| formula | space group | case | functional | remark | A_iso(⁹³Nb) [MHz] |
|---|---|---|---|---|---|
| β-Si3N4 | P63/m | Nb on Si's site, charge -1, spin 1, about Cs symmetry, nucleus: Nb with 5 N at 1.96 to 2.60 Å, part of the defect and with the most spin | hybrid DFT (HSE06) | transition-metal guests' couplings missed their lab check; much of the isotropic part may be the PAW potential's error; the PAW potential put a test molecule's isotropic part far off; the orbital term is left out, and may be large | -193 |
| monoclinic hafnium oxide | - | niobium substituting for hafnium complexed with an oxygen-site vacancy, charge 0, spin 1/2, on the O site with 4 Hf at a mean 2.20 Å, about C1 symmetry, nucleus: Nb with 6 O at 2.04 to 2.24 Å, part of the defect and with the most spin | PBEsol on HSE06 geometries | transition-metal guests' couplings missed their lab check; much of the isotropic part may be the PAW potential's error; the PAW potential put a test molecule's isotropic part far off; the orbital term is left out, and may be large | -90.4 |
| monoclinic zirconia | - | niobium substituting for zirconium complexed with an interstitial fluorine atom, charge -2, spin 1, about C1 symmetry, nucleus: Nb with 7 O at 2.07 to 2.35 Å, part of the defect and with the most spin | hybrid DFT (HSE06) | transition-metal guests' couplings missed their lab check; much of the isotropic part may be the PAW potential's error; the PAW potential put a test molecule's isotropic part far off; the orbital term is left out, and may be large | -234 |
| β-Ga2O3 | C2/m | Nb on Ga's site, charge +1, spin 1/2, on the Ga site with 6 O at a mean 2.00 Å, about Cs symmetry, nucleus: Nb with 6 O at 1.97 to 2.14 Å, part of the defect and with the most spin | r2SCAN on HSE06 geometries | transition-metal guests' couplings missed their lab check; much of the isotropic part may be the PAW potential's error; the PAW potential put a test molecule's isotropic part far off; the orbital term is left out, and may be large; in a test radical the isotropic part was over 25% off the all-electron value | -142 |